HfO2 (Pca21), N on O's site next to Sc on Hf's site, charge +1, spin 1/2, on the O site with 3 Hf at a mean 2.10 Å, about C1 symmetry, nucleus: Hf with 7 O at 2.09 to 2.29 Å, 3.08 Å from the atom with the most spin by PBEsol on HSE06 geometries (remark: the electron may be partly the host's own) => net spin on the atom (in its Voronoi cell) 0.011 electrons